Computed values

Task: estimate the HSE06 result for Ge on Si's site in Ge2SiS4 [P21/c].
Answer: transition level above valence band (0/-2) 2.17 eV and transition level below conduction band (0/-2) 0.88 eV

Q: What does r2SCAN+rVV10 give for FrPb2F5 [I4/mmm, no. 139]?
A: The exfoliation energy is 25.7 meV/Å², the exfoliation energy is 72 meV/atom and the layer ionisation energy is 5.49 eV.

Task: estimate the r2SCAN+rVV10 result for In2SnSe4(100) [C2/m, no. 12] (a half-occupied layer of Sn termination above Se).
Answer: outer atoms move out from slab middle (Sn) -0.29 Å

Q: What does HSE06 give for an Al-vacancy complex (Al_C–v_C) in diamond (carbon) (remark: Al_C–v_C(-3) may not be converged)?
A: The transition level above valence band (-2/-3) is 3.68 eV and the transition level below conduction band (-2/-3) is 1.62 eV.

Task: estimate the HSE06 result for Al substituting for Ge (Al_Ge) in Cd2SnGeP4 [I-4, no. 82] (remark: further charges may be stable).
Answer: transition level above valence band (+1/-1) 0.12 eV and transition level below conduction band (+1/-1) 1.28 eV

Task: estimate the r2SCAN+rVV10 with HSE06 band edges result for F substituting for Te (F_Te) in ordered Mg0.5Cd0.5Te [P3m1, no. 156] (Wyck. 1b, frac. coords. 1/3 2/3 0.12).
Answer: transition level above valence band (+1/-1) 1.57 eV and transition level below conduction band (+1/-1) 0.65 eV

Task: estimate the r2SCAN result for the (10-10) surface of Li13Sn5 [P-3m1] (ending in half a plane of Li4Sn2 over Li5Sn).
Answer: work function 3.43 eV

Task: estimate the RPA+ on HSE06's orbitals result for interstitial Ge (Ge_i) diffusion in gallium arsenide (GaAs) (zinc-blende, net charge 0).
Answer: migration barrier (in all three dimensions) 0.82 eV

Task: estimate the r2SCAN with HSE06 band edges result for Mg substituting for Cu (Mg_Cu) in alpha-cuprous aluminum tetrachloride.
Answer: zero phonon line (hole capture at charge -1) 2.84 eV, relaxation energy (hole capture at charge -1) 1.03 eV, mean phonon energy (hole capture at charge -1) 32 meV, lower bound on the Huang Rhys factor (hole capture at charge -1) 31.9, classical barrier to nonradiative capture (hole capture at charge -1) 0.79 eV and emission peak if radiative (hole capture at charge -1) 1.81 eV

Task: estimate the r2SCAN+rVV10 with HSE06 band edges result for Ni substituting for Zr (Ni_Zr) in 1T-zirconium disulfide [P-3m1, no. 164] (remark: further charges may be stable).
Answer: unpaired electrons (charge 0) 0.00, unpaired electrons (charge -1) 1 and unpaired electrons (charge -2) 2

Q: What does r2SCAN give for Mg2TaN3(110) [Cmc21, no. 36] (N termination above MgTaN, from the bulk band edges)?
A: The ionization energy is 4.47 eV.

Task: estimate the r2SCAN+rVV10 result for Th(C2O4)2·2H2O(100) [C2/c, no. 15] (H termination above H, a half-occupied layer of O and O).
Answer: cleavage energy 33.2 meV/Å² and tensile surface stress averaged over directions 0.2 N/m